Co₃Ni₂Si₁₀ [P-1]
functional: DFT-PBE
lattice constant a: 3.803 angstrom
cell length b: 6.575 angstrom
lattice parameter c: 8.509 angstrom

Al₂TaNbO₈ [Pnc2], tungsten incorporated on the tantalum sublattice (WTa), 1 of 4 replaced
functional: DFT-PBE
total magnetization of the cell: 1 Bohr magnetons

aluminum arsenide(110) surface, 6.1 Å thick layer
functional: DFT-PBEsol
remark: doubtful: it includes the strain energy of another functional's geometry
surface formation energy: 0.9 J m⁻²

GeScSbSe₄ [R3m], nanosheet, layer count 2
functional: PBE+D3(BJ)
remark: doubtful
E_vac − E_CBM: 4.9 eV

MoPO₅ [P4/n], germanium incorporated on the phosphorus sublattice (GeP), 1 of 4 replaced
functional: DFT-PBEsol
lattice constant a: 6.270 angstrom
lattice parameter c: 4.193 angstrom
⟨d_NN⟩ (dopant site, 4-fold coordination): 1.737 angstrom
ΔV_atom/V_atom: 1.593 %

nickel disilicide(111) surface [Fm-3m], 18.7 Å thick layer
functional: DFT-r2SCAN
surface formation energy: 1.1 J m⁻²

PbNbO3 [Pm-3m], Al substituting for Pb, 1 in 8
functional: DFT-PBEsol
electronic DOS in a window of about ±0.4 eV centered on the Fermi energy: 0.350 states/eV per atom

strontium iodide [Pnma]
functional: PBE0@PBE
calculated direct band gap: 5.485 eV